First-principles data

Crystal; Symmetry; System; Functional; Remark; Surface energy [J/m2]
Cs7Cu7O12(O2)2; Cmcm; (111)-oriented surface; r²SCAN+U; may be polar; 0.18
Ga2Ge2Se; I4_1/amd; (112)-oriented surface; r2SCAN meta-GGA; -; 0.73